DFT results

Within r²SCAN+D4, rhombohedral Se<sub>2</sub>Te in R-3m is found to have a net moment of 0.00 μB/atom.

rhombohedral calcium scandium indium oxide Ca<sub>8</sub>ScIn<sub>15</sub>O<sub>32</sub> in R-3m was studied in r²SCANh, where its energy of formation equals -2.34 eV/atom.

Within r²SCAN+rVV10, orthorhombic Na-Ba-Sn compound NaBaSn in Pnma is found to have a density of 4.28 g/cm³, an energy above competing phases of 95 meV/atom, a cohesive energy of 2.76 eV/atom and a states at Fermi level of 0.78 per eV per atom.

rhombohedral strontium lead nickel oxide Sr<sub>3</sub>PbNiO<sub>6</sub> in R-3c was studied in HSE06, where its computed band gap equals 3.78 eV.